Formula, Space group, System, Theory, Remark, Arrhenius activation energy at 300 °C of the net-transport (not tracer) diffusivity of W (along c) [eV], Log10 of the net-transport (not tracer) diffusivity of W in cm²/s at 100 °C (along c), Log10 of the net-transport (not tracer) diffusivity of W in cm²/s at 300 °C (along c), Log10 of the net-transport (not tracer) diffusivity of W in cm²/s at 400 °C (along c)
Al5W, P6322, 0.2 atomic percent excess tungsten, RPBE + transition-state theory with r2SCAN vibrations, the same calculation in r2SCAN missed its lab check on diffusion in compounds; a lower path may exist, 2.90, -42.8, -29.1, -25.3